When wurtzite AlN with 16.7% Li and 16.7% P on the cation sublattice (zero stress, one Al32Li8P8N48 special quasirandom structure (SQS)) is calculated with DFT (LDA) (remark: the same calculation in r2SCAN+rVV10 missed its lab check; the gap is narrow, which makes responses unsure), the electromechanical coupling coefficient k_t² is 13.6 %.
When tetragonal Pt2CuIn intermetallic [P4/mmm, No. 123] is calculated with RPBE (remark: not checked against measurements), the ballistic conductance per unit area across the (001) plane is 0.541 ×10¹⁵ S/m², the ballistic conductance per unit area across the (100) plane is 0.410 ×10¹⁵ S/m², the ballistic conductance per unit area across the (110) plane is 0.417 ×10¹⁵ S/m², the ballistic conductance per unit area across the (101) plane is 0.502 ×10¹⁵ S/m², the ballistic conductance per unit area across the (111) plane is 0.479 ×10¹⁵ S/m² and the direction-averaged specific Sharvin conductance is 0.467 ×10¹⁵ S/m².
When an In atom (neighbours O at 2.04, 2.07, 2.11, 2.19 and 2.34 Å; nearest metal Ga at 3.31 Å; 2.31 Å from the defect) at an O vacancy (charge +2; the missing O was bonded to 3 In; nearest metals In at 2.3 Å, In at 2.4 Å, In at 2.7 Å, Ga at 3.0 Å and Zn at 3.1 Å) in amorphous In-Ga-Zn oxide (In:Ga:Zn = 4:2:3) is calculated with DFT (r2SCAN) (remark: such values missed their lab check, which had only other elements; a learned potential made the glass; includes a lasting rearrangement of the glass), the ¹¹⁵In quadrupole coupling C_Q (eQV_zz/h) is -360 MHz and the asymmetry parameter of the nuclear quadrupole interaction is 0.44.
We ran ωB97M-V//ωB97X-D3(BJ) on gaseous GeCl2(NH2) (name: amidodichlorogermanium) and found that its Cl 3p component of the MO hosting the attached electron after geometry relaxation of the anion is 31 %, its Ge 4p component of the MO hosting the attached electron after geometry relaxation of the anion is 28 %, its Ge 4s component of the MO hosting the attached electron after geometry relaxation of the anion is 27 %, its N 2p component of the MO hosting the attached electron after geometry relaxation of the anion is 7 % and its root-mean-square (RMS) radius of the orbital occupied by the extra electron in the geometry-optimized anion is 2.0 Å.
When the Al(C2H5)3I* + ScI2* → Al(C2H5)2I* + Sc(C2H5)I2* step on the (111) surface of Al3Sc with mixed Al/Sc termination is calculated with harmonic transition-state theory on rev-vdW-DF2 (remark: this method missed its lab check on barriers; an adsorbate has partly split; the saddle is only one stage's, and another may be higher; DFT didn't follow the whole path), the log10 of the reverse reaction rate per site in s⁻¹ at unit coverages and 300 °C is 1.6.
We ran r²SCAN+rVV10 on a C atom (in C10H25HfN2O; bonded to 3 H and N; C-N 1.44 Å) of the adsorbed product of the step O-Hf(NEtMe)3* + tBuOH → O-Hf(NEtMe)2(OtBu)* + HNEtMe (earlier: Hf(NEtMe)4 binds at O-H and loses NEtMe as HNEtMe) on (101) surface of α-cristobalite SiO2 with a single-silanol density of 4.9 nm⁻² (adsorbed at an areal density of 0.61/nm²) (remark: the product may have lower forms) and found that its minimum bond distance r_min(C–H) is 1.09 Å, its max. C-H bond distance is 1.10 Å and its Δz above the uppermost heavy atom of the adsorbate-free surface is 3.9 Å.
We ran rev-vdW-DF2 on MeSH adsorbed on bare Co(0001) (associative (non-dissociative) adsorption at 1.19 nm⁻²) (remark: the same calculation in r2SCAN+rVV10 missed its lab check; at best metastable, as a reacted form is lower in r2SCAN+rVV10) and found that its ΔE_ads (negative means binding) is -1.18 eV.
When thermal ALD of NiSi2 on Si-terminated NiSi2(111) from NiCp(NO), then SiH4, then H2 (doses: 10 Pa for 2 s then 100 Pa for 10 s then 100 Pa for 10 s, with 5 s purges) is calculated with a mean-field microkinetic model on rev-vdW-DF2 (worse than guessing on published processes) (remark: this model missed its lab check; growth from the precursor alone may be false; the model has no sink for the precursor's carbon, so any that stays limits growth; saturation is unsure, as dense layers rebuild the surface; no growth of NiSi2, with solid Si3N4 favoured; that may be false, as this functional puts deposition too far uphill; not yet steady), the net areal density of Ni atoms added per cycle at 200 °C is 0.045 atoms/nm² and the net areal density of Si atoms added per cycle at 200 °C is 0.062 atoms/nm².